DFT results

We ran r2SCAN on LiInZrS4 in Imma and found that its me*[010] is 0.50 m0, its electron effective mass along c is 0.52 m0 and its electron m* (∥ a) is 0.52 m0.